First-principles data

Calculations on boron nitride (space group F-43m) (biaxial ε$_∥$ = -1%, (111) plane) with PET-OMat-S (machine-learned potential) yield a ΔE vs. the undeformed cell of 3.819 meV per atom and a mean in-plane normal stress in the tension-positive convention of -10.46 GPa. Calculations on U3O8 (space group Cmmm) (started as C222) with rVV10+U (remark: doubtful) yield a near-Fermi-level density of states (DOS, window half-width ≈ 0.4 eV) of 0.364 states/eV per atom and a degree of spin polarisation around E$_F$ of 58.05 %.